low-cristobalite SiO₂(101) carrying 4.9 single (Q³) SiOH groups per 100 Å², reaction Sn-O-H* + Ti(OMe)4 → Sn-O-Ti(OMe)3* + MeOH (next cycle's ligand exchange; following O-H* + SnCl4 → O-SnCl3* + HCl and then O-SnCl3* + H2O → O-SnCl2(OH)* + HCl and then O-SnCl2(OH)* + H2O → O-SnCl(OH)2* + HCl and then O-SnCl(OH)2* + H2O → O-Sn(OH)3* + HCl; the grafted Sn is bonded to one O and one OH of the surface), computational cell spanning 1.63 nm^2
functional: RPBE//r2SCAN+rVV10
remark: not checked against measurements; other bonds change too; the starting surface has a lower form
reaction energy from separated reactants to separated products: 0.32 eV
net energy change for adsorption plus surface reaction, starting from separated reactants and excluding product desorption: 0.19 eV
energy of desorption of the volatile reaction product: 0.13 eV

the reaction CH2CCHC(CH2)O* → CH2CCHCCH2* + O* on Al/Cu-terminated η2-CuAl(001) (axes b < c < a)
functional: RPBE//rev-vdW-DF2
remark: not checked against measurements
reaction energy for separately adsorbed reactants and products: -0.29 eV